First-principles data

crystal; space group; theory; atomic volume [Å³ per atom]
Pb₃ZnSSe₃; Cm; HSE06; 28.7